First-principles data

When the dissociation of adsorbed Rh(CH2CHCH2)2 into adsorbed Rh(CH2CHCH2)(CH2CHCH) and H on Rh(211) is calculated with optB88-vdW//rev-vdW-DF2 (remark: the same calculation in rev-vdW-DF2 missed its lab check), the activation barrier from the adsorbed reactant is 0.57 eV. When the decomposition of chemisorbed or physisorbed COH to surface-bound CO and H on Co/Si-terminated CoSi2(110) is calculated with optB88-vdW//rev-vdW-DF2 (remark: the same calculation in rev-vdW-DF2 missed its lab check), the activation barrier from the adsorbed reactant is 0.69 eV. When the reaction Mo(HBr)NBr* → MoNBr* + HBr* on Mo/N-terminated β-Mo2N(001) is calculated with rev-vdW-DF2 (remark: this method missed its lab check), the activation barrier from the adsorbed reactant is 0.23 eV. When the reaction cyclo[CH2CH2CH2CH2CH2]* → cyclo[CH2CH2CH2CH2CH]* + H* on Ru(10-11) is calculated with rev-vdW-DF2 (remark: this method missed its lab check), the activation barrier from the adsorbed reactant is 0.50 eV and the energy of the transition state relative to the gas-phase reactant is -0.17 eV.